Compound & Case & Theory & Remark & Nuclear quadrupole coupling constant C_Q of ²H [MHz] & EFG asymmetry parameter η \\
\hline
a-InGaZnO₄ (cooling rate 3 K/ps) & H atom (neighbours Ga at 1.72 Å (which has 5 O), Zn at 1.78 Å (4 O); nearest O at 2.40 and 2.54 Å) at interstitial H (charge -1; as H on metal; nearest metals Ga at 1.7 Å, Zn at 1.8 Å, Ga at 2.5 Å, In at 2.9 Å and In at 3.2 Å) & LAK on r²SCAN geometries & such values missed their lab check, which had only other elements; a learned potential made the glass; usually not the lowest form at this charge & 0.072 & 0.11 \\